Simulation summary

Formula; Symmetry; System; Method; Remark; Result
amorphous InZnO_x (In/Zn = 2/1); -; "O atom (bonded to 4 In; 2.67 Å from the defect) at interstitial H (charge -1; as H on metal; nearest metals Zn at 1.7 Å, In at 1.9 Å, In at 2.7 Å, In at 3.1 Å and In at 3.2 Å)"; HSE06 on r2SCAN geometries; "such values missed their lab check; a learned potential made the glass; usually not the lowest form at this charge"; ¹⁷O quadrupolar coupling constant C_Q -2.73 MHz
HfOF₂ in amorphous form; -; reaction Hf* + 4 F* + 2 NH3(g) → Hf vacancy + HfF4(NH3)2(g) at a top Hf atom (originally bonded to 6 F), periodic surface cell, 1.39 nm² in area; ωB97M-V//r2SCAN+rVV10; "not checked against measurements; one site of one small amorphous model"; overall reaction energy, normalised to the number of atoms removed 1.03 eV
amorphous 1:4:1 indium-gallium-zinc oxide; -; "Ga atom (neighbours O at 1.89, 1.93, 1.98, 1.99 and 2.00 Å; nearest metal Ga at 2.86 Å; 2.42 Å from the defect) at interstitial H (charge +1; as a hydroxyl; nearest metals Ga at 2.4 Å, In at 2.8 Å, Ga at 2.8 Å, Ga at 3.0 Å and In at 3.1 Å)"; LAK on r2SCAN geometries; "such values missed their lab check; a learned potential made the glass"; "NQCC C_Q for Ga-71 12.6 MHz; quadrupolar asymmetry parameter η_Q 0.63"
amorphous GaZnO_x (Ga/Zn = 5/1); -; "O atom (bonded to 2 Ga and 1 Zn; 2.44 Å from the defect) at an O vacancy (charge +2; the missing O was bonded to 3 Ga; nearest metals Ga at 1.7 Å, Ga at 2.4 Å, Ga at 2.7 Å, Ga at 2.9 Å and Ga at 3.2 Å)"; r2SCAN; "not checked against measurements; a learned potential made the glass; without the cell's charged background, about 0.2 eV higher per unit of positive charge; with the core hole its sign may differ"; "O 1s binding energy shift in the initial-state approximation, relative to the O mean in the pristine film 0.07 eV; defect-induced initial-state shift in the O 1s binding energy of the same atom 0.35 eV"
amorphous InGaZnO₄ surface at a coverage of 6.9 OH per nm²; -; "surface Ga atom (bonded to 3 O, and to N of the adsorbate; 1.4 Å below the adsorbate-free surface's top heavy atom) beside the adsorbed product of the step O-H* + O-Zr(C5H5)(NMe2)2* → (O)2Zr(C5H5)(NMe2)* + HNMe2 (earlier: ZrCp(NMe2)3 binds at O-H and loses NMe2 as HNMe2), surface concentration Γ = 0.86 nm⁻²"; r2SCAN ΔSCF on r2SCAN+rVV10 geometries; "its lab check passed, but had no case like this; one small patch, and a learned potential made the glass; the surface is metastable, as it has a lower form; the product may have lower forms"; "Ga 2p3/2 BE shift from the substrate signal 1.00 eV; initial-state term of ΔE_B(Ga 2p3/2) relative to the substrate line 1.08 eV; final-state relaxation term in BE(Ga 2p3/2) − BE(substrate Ga 2p3/2) -0.08 eV"
diffusion of the substitutional Cl–V_Al complex along the [1-10]-axis Σ3 (112) symmetric tilt grain boundary of RhAl (CsCl type); -; -; r2SCAN; not checked against measurements; segregation energy referenced to the identical defect in bulk RhAl (negative values favor segregation) -1.28 eV
bixbyite In2O3; Ia-3; Mo on In's site next to Zn on In's site, in its lowest form at each charge; DD-r2SCAN; not checked against measurements; "relaxation volume of the defect with charge +1, electron chemical potential at the VBM -6.0 Å^3; defect relaxation volume in charge state +1 at E_F = E_CBM -0.3 Å^3"
m-O₂Zr; -; (Hf_{Zr}–N_{O}) defect complex, charge +2, spin 1/2, on the O site with 3 Zr at a mean 2.09 Å, about C1 symmetry, nucleus: Zr with 7 O at 2.03 to 2.29 Å, 3.12 Å from the atom with the most spin; r2SCAN on HSE06 geometries; "the isotropic part is numerically unsure by about 3 MHz; the isotropic part lacks core polarization; in a test radical the isotropic part was over 25% off the all-electron value"; ⁹¹Zr isotropic hyperfine coupling constant -17.3 MHz
h-BN; -; (Mg_{B}–V_{N}) defect complex, at the measured lattice, charge -1, spin 1/2, about Cs symmetry, nucleus: B with 2 N at 1.46 to 1.55 Å, with the most spin, mean of 2 alike; HSE06; in a test radical the isotropic part was over 25% off the all-electron value; "isotropic ¹¹B hyperfine coupling constant 16.4 MHz; b(¹¹B) (A∥ = a + 2b) 16.7 MHz"
oxidation of the Ge–Si bond in GeH(SiH₃)₂-SiH₃ (a cluster model of SiGe) by aqueous H₂O₂ in the presence of F⁻; -; +3 explicit H2O, [preassociated etchant] = 1 M, stepwise oxidation; r2SCAN-D4/SMD//B3LYP-D4; this method missed its lab check; "ΔG_RC relative to isolated reactants (T = 25 °C) 27.3 kJ mol⁻¹; free energy of the Si–F bond-forming transition state TS1 relative to the isolated reactants at 25 °C 47.8 kJ mol⁻¹; intermediate Gibbs free energy w.r.t. reactants at infinite separation (unbroken bond, 25 °C) 39.0 kJ mol⁻¹; Gibbs energy of the second transition state relative to the separated reactants (Ge-O forms, Si-O forms, Ge-Si breaks, O-O breaks and H transfer, 25 °C) 61.6 kJ/mol; Gibbs free energy of the product complex relative to the separated reactants at 25 °C -382.4 kJ mol⁻¹"
layered Ruddlesden-Popper perovskite Sr₅Hf₄O₁₃; -; unstressed polar Cmc2₁ phase, ideal Ruddlesden-Popper axes with a ≤ b; LDA; not checked against measurements; "polar displacement parallel to a averaged over hafnium sites 0.008 Å; b component of the average Hf polar displacement 0.008 Å; average polar shift of Hf in the c direction 0.000 Å; ionic polarization calculated from formal charges 3.3 μC cm⁻²"
rock-salt MgO; -; (Ga_{Mg}–Li_{Mg}) defect complex, lowest-energy structure taken separately for each charge; HSEsol; not checked against measurements; "relaxation volume ΔV_rel of the 0 charge state -2.2 Å^3; min. slope of formation energy vs. (001) biaxial tensile strain across orientational variants of the defect, charge 0 30 meV/%; largest (most positive or least negative) strain derivative of the formation energy among defect orientations, (001) biaxial tension, q = 0 38 meV/%; lowest slope of formation energy vs. tensile strain among defect orientations, uniaxial stress along [110], charge 0 14 meV/%; strain derivative of the defect formation energy for uniaxial stress along [110] (tensile strain positive), charge state 0, maximum over defect orientations 21 meV/%"
hexagonal La₂O₃; -; Ni_{La}, charge +1, spin 2, about Cs symmetry, nucleus: O with 5 La at 2.67 to 2.81 Å and 4 O at 2.96 to 3.03 Å, 3.34 Å from the atom with the most spin; HSE06; a lower, rearranged state exists; "isotropic ¹⁷O HFCC -10.2 MHz; anisotropic part b of the ¹⁷O hyperfine interaction (A∥ = a_iso + 2b) -31.6 MHz; ¹⁷O NQCC -15.8 MHz; electric field gradient asymmetry parameter 0.01; Voronoi spin population of the atom 0.878 electrons; spin-up minus spin-down s occupation in the atom's PAW sphere 0.012 electrons"
α-cristobalite SiO₂(101) slab bearing 4.9 single silanols (≡Si-OH) per square nanometer of surface; -; "band of the bend of OH bonded to Si (mixed with the Si-O stretch of OH bonded to Si; motion of the slab's own bonds; one mode per cell) at the reacting site before the step O-H* + GaMe3 → O-GaMe2* + CH4, computational cell 1.6 nm² in area"; PBEsol; such values missed their lab check in r2SCAN+rVV10; harmonic frequency ω 991 cm^-1
beta-Ga2O3; C2/m; N on O's site next to interstitial Li, charge +1, spin 1/2, on the O site with 3 Ga at a mean 1.87 Å, about C1 symmetry, nucleus: O with 3 Ga at 1.84 to 1.96 Å, 2.69 Å from the atom with the most spin; r2SCAN on HSE06 geometries; in a test radical the isotropic part was over 25% off the all-electron value; "isotropic ¹⁷O HFCC -22.7 MHz; anisotropic part b of the ¹⁷O hyperfine interaction (A∥ = a_iso + 2b) -10.4 MHz"
zinc-blende Si₀.₅Ge₀.₅; -; (V_{Ge}–V_{Ge}) defect complex, ordered compound, not a random alloy, M_tot(q = 0) = 0 μB, M_tot(q = -1) = 1 μB; r2SCAN; "the same atoms are lower as another defect; the spin is unsure; may be a broken-symmetry spin state; such barriers missed their lab check, and real ones can be far lower"; nonradiative hole capture barrier in the Marcus approximation, charge state -1 before capture 0.02 eV